Calculated properties

compound, symmetry, functional, remark, result
In3O2F5, Pnma, hybrid DFT (HSE06), -, calculated direct gap Eg^dir 3.11 eV; calculated band gap with SOC 3.10 eV
Ag6TeS2, C2/m, r2SCAN+rVV10, -, average Bader volume per Ag atom 21.3 Å³; average Bader volume per Te atom 35.1 Å³; average Bader volume per S atom 25.9 Å³
La2CuTe, Cmcm, r2SCAN+rVV10, -, nearest-neighbour spacing d(Cu–Cu) 2.75 Å; distance between the nearest lanthanum and copper atoms 2.91 Å; distance between the nearest lanthanum and tellurium atoms 3.22 Å
Sr5In6, P-6m2, DFT (r2SCAN), -, energy width ΔE of the hyperbolic window 0.00 eV; average interband contribution to Im(ε) in the 800–2500 nm range 37
EuNpO4, C2/c, DFT (r2SCAN), -, volume 13.5 Å3/atom
Cs3YSb2Te6, #12, r2SCAN+rVV10, -, heat of formation -0.97 eV atom⁻¹
Sc3Ni2PdGa3, #189, DFT (r2SCAN), -, N(EF) 0.60 per eV per atom
Ca2Cu3Ga4, #69, DFT (r2SCAN), -, resistivity–mean free path product along the worst axis 13.3 ×10⁻¹⁶ Ω m²
La3Ir2Pd2Si4, #71, DFT (r2SCAN), -, bulk modulus B0 128 GPa
Y6SnSe3S2, #12, DFT (r2SCAN), -, volume 24.1 Å3/atom
V2Pd8Ag, #12, DFT (r2SCAN), -, spontaneous magnetization 0.26 T; spin polarization at the Fermi level 42 %
NbPtCuZn, #216, DFT (r2SCAN), -, "CIE L* 79; CIELAB a* (+ red, − green) -2; b* 8; C* value in CIELAB color space 9"
Y5As2O10Cl, #12, DFT (r2SCAN), -, density-of-states mass of conduction electrons 1.7 m₀; effective conduction band density of states (300 K) 5.6e+19 cm^-3; energy difference between the first and second conduction bands 0.29 eV; mh 5.0 m₀; hole density-of-states effective mass 10 m₀; NV (300 K) 8.4e+20 cm^-3
TmCo6Ge6, P6/mmm, DFT (r2SCAN), 4f levels left out, calculated bandgap 0.00 eV
Zr3Ni, #123, DFT (r2SCAN), -, bare conduction-electron plasma energy Ep 4.06 eV; unscreened plasma energy (minimum over polarisation directions) 3.86 eV; first (lowest) plasmon energy 16.79 eV; −Re(ε)/Im(ε) at a wavelength of 633 nm 0.46; solar absorptance αs (opaque) 35 %; visible light transmittance of a 10 nm film 23 %
Hf2ZrRu5B2, #127, DFT (r2SCAN), -, magnitude of the Zr quadrupole coupling constant 0.942 MHz; highest zero-field quadrupole resonance frequency of the Zr nuclei 0.283 MHz; boron electric field gradient (Vzz) 0.09 ×10²¹ V/m²; EFG asymmetry (B) 0.04; magnitude of the B quadrupole coupling constant 0.092 MHz; highest zero-field quadrupole resonance frequency of the B nuclei 0.046 MHz